Simulation summary

PBE0-D3(BJ)//ωB97X-D3(BJ) run on the reactant complex of the gas-phase protolysis Sn(CH3)(OH)3 + H2O → Sn(OH)4 + CH4, singlet (remark: not checked against measurements) finished: ΔH(298 K) relative to separated reactants = -37.6 kJ mol⁻¹
PW6B95-D3(BJ)//ωB97X-D3(BJ) run on reactant complex (RC) for the ligand-exchange reaction Mo(CH2CHCH2)4 + Al(CH3)3 → Mo(CH2CHCH2)3(CH3) + Al(CH2CHCH2)(CH3)2 in the gas phase, S = 0 (remark: not checked against measurements) finished: ΔH(298 K) relative to separated reactants = -35.2 kJ mol⁻¹
PW6B95-D3(BJ)//ωB97X-D3(BJ) run on entrance-channel complex for gas-phase formation of GeH2ISiH2I from SiH2I2 and GeH2 by insertion, S = 0 (remark: not checked against measurements) finished: ΔH(298 K) relative to separated reactants = -54.0 kJ mol⁻¹
ωB97M-V//ωB97X-D3(BJ) run on an intermediate of the gas-phase silylation Ir(acac)(cod) + SiHCl3 → Ir(SiCl3)(cod) + Hacac, singlet, whose only reacting bonds are the old Ir-O and the new Ir-Si; Hacac: acetylacetone (enol), acac: acetylacetonate, cod: 1,5-cyclooctadiene (remark: not checked against measurements) finished: ΔH(298 K) relative to separated reactants = -94.2 kJ mol⁻¹
r2SCAN-D4//ωB97X-D3(BJ) run on exit-channel complex of the gas-phase RuH2Cl2 + AlH3 → RuH3Cl + AlH2Cl ligand exchange, 2S+1 = 3 (remark: not checked against measurements) finished: ΔH(298 K) relative to separated reactants = -188.7 kJ mol⁻¹
ωB97M-V//ωB97X-D3(BJ) run on reactant complex of the gas-phase abstraction Ru(MeCp)2 + O → Ru(cyclo[C(CH2)CHCHCHCH])(MeCp) + OH, 2S+1 = 3 (remark: not checked against measurements) finished: ΔH(298 K) relative to separated reactants = -32.8 kJ mol⁻¹
PW6B95-D3(BJ)//ωB97X-D3(BJ) run on reactant adduct of the vapor-phase abstraction step Ta(CH3O)5 + OH → Ta(CH3O)4(HCHO) + H2O, doublet state (remark: not checked against measurements) finished: ΔH(298 K) relative to separated reactants = -105.8 kJ mol⁻¹
ωB97M-V//ωB97X-D3(BJ) run on the reactant complex of the gas-phase silylation MoCl4 + Si2Cl6 → Mo(SiCl3)Cl3 + SiCl4, triplet (remark: not checked against measurements) finished: ΔH(298 K) relative to separated reactants = -10.9 kJ mol⁻¹
ωB97M-V//ωB97X-D3(BJ) run on reactant complex (RC) of the oxidative addition RhH(CO)3(g) + PH3(g) → RhH2(PH2)(CO)3(g), S = 0 (remark: not checked against measurements) finished: ΔH(298 K) relative to separated reactants = -70.0 kJ mol⁻¹
PW6B95-D3(BJ)//ωB97X-D3(BJ) run on intermediate of the gas-phase reaction Ru(cyclo[CHCHCHCHN])(EtCp) + Si(OH)3(Si(OH)3) → Ru(cyclo[CHCHCHCHN])(Si(OH)3) + Si(OH)3(cyclo[C(CH2CH3)CHCHCHCH]), singlet, whose only reacting bonds are the old Ru-C and the new Ru-Si; second reactant: a molecular model of an oxygen vacancy, which is an Si-Si bond; surface modeled: silica (remark: not checked against measurements) finished: ΔH(298 K) relative to separated reactants = -6.5 kJ mol⁻¹
PBE0-D3(BJ)//ωB97X-D3(BJ) run on reactant complex (RC) for the ligand-exchange reaction MoO2(C2H5)Br + Zn(C2H5)2 → MoO2(C2H5)2 + Zn(C2H5)Br in the gas phase, S = 0 (remark: not checked against measurements) finished: ΔH(298 K) relative to separated reactants = -23.7 kJ mol⁻¹
ωB97M-V//ωB97X-D3(BJ) run on product complex of the gas-phase protolysis Nb((CH3)3CN)(N(CH3)2)3 + N2H4 → Nb((CH3)3CN)(N(CH3)2)2(NH2NH) + HN(CH3)2, S = 0 (remark: not checked against measurements) finished: ΔH(298 K) relative to separated reactants = -65.7 kJ mol⁻¹
ωB97M-V//ωB97X-D3(BJ) run on encounter complex in the gas-phase protolytic reaction of Ga(CH3O)(CH3)2 with CH3OH yielding Ga(CH3O)2(CH3) and CH4, S = 0 (remark: not checked against measurements) finished: ΔH(298 K) relative to separated reactants = -60.6 kJ mol⁻¹
PBE0-D3(BJ)//ωB97X-D3(BJ) run on reactant complex of the gas-phase reaction RuCp2 + Si(NH2)(OSiH3)3 → Ru(NH2)Cp + Si(OSiH3)3(cyclo[CHCHCHCHCH]), singlet; second reactant: a molecular model of an amino group on oxide; surface modeled: silicon oxynitride (remark: not checked against measurements) finished: ΔH(298 K) relative to separated reactants = -33.6 kJ mol⁻¹
ωB97M-V//ωB97X-D3(BJ) run on pre-reaction complex of the gas-phase protolysis WBr5 + (CH3)2NNH2 → W(CH3N(CH3)NH)Br4 + HBr, doublet state (remark: not checked against measurements; strong spin-orbit coupling is left out) finished: ΔH(298 K) relative to separated reactants = -118.9 kJ mol⁻¹
PBE0-D3(BJ)//ωB97X-D3(BJ) run on reactant complex of the gas-phase oxidative addition Rh(MeCp) + HBr → RhH(MeCp)Br, 2S+1 = 3 (remark: not checked against measurements) finished: ΔH(298 K) relative to separated reactants = -64.2 kJ mol⁻¹